Calculations on orthorhombic GeS (Pnma) with r2SCAN+rVV10 yield a shear modulus of elasticity of 24 GPa and a Young's modulus (Y) of 56 GPa.

Calculations on HfLa2Te4Se (Pnma, #62) with HSE06 yield a calculated smallest direct gap of 1.01 eV and a calculated electronic band gap Eg with SOC included of 0.80 eV.

With PBEsol, we obtain for NbCa2TlO6 (P2_1/c, #14) a magnetic moment per atom of 0.00 μB/atom.

Calculations on Zn3Ba4GeF16 (P1, #1) with r2SCAN yield an atomic volume of 15.5 Å³ per atom.

Calculations on BiTlS2 (C2/m, #12) with r2SCAN yield a ρ of 7.25 g/cm^3, an energy above the convex hull of competing phases of 32 meV per atom and an E_coh of 3.03 eV/atom.

Calculations on Al6IrNi6Si2 (R-3m, #166) with r2SCAN yield a formation energy per atom of -0.63 eV/atom.

Calculations on AgY3SiSe7 (R3, #146) with r2SCAN+rVV10 yield a ρ of 5.02 g/cm^3, an energy above the convex hull of competing phases of 106 meV per atom and an E_coh of 4.74 eV/atom.

With r2SCAN+rVV10, we obtain for a (111)-oriented surface of ScBiO3 (C2/c, #15) an electron affinity (semilocal DFT) of 2.43 eV and a semilocal ionisation potential IP = E_vac − EV of 5.57 eV.

Calculations on Sr2FeHfO6 (C2/m) with r2SCAN+rVV10 yield a magnetic moment per atom of 0.00 μB/atom.

Calculations on a (010)-oriented surface of Cr4GaSc3Co4O16 (P2, #3) with r2SCAN (remark: may be polar) yield a surface energy of 1.88 J/m^2.

With r2SCAN, we obtain for TiTaReAu (P4/nmm) a magnetic moment per atom of 0.00 μB/atom.

With r2SCAN, we obtain for a (110)-oriented surface of Ni3Sm3Sb4 (I-43d, #220) a r2SCAN molecular adsorption energy of NH3 of -1.10 eV.